Formula & Space group & Method & Volume [Å³/atom] \\
\hline
In$_{5}$AlN$_{4}$As$_{2}$ & No. 8 & PET-MAD-S 1.6 (machine-learned potential) & 18.0 \\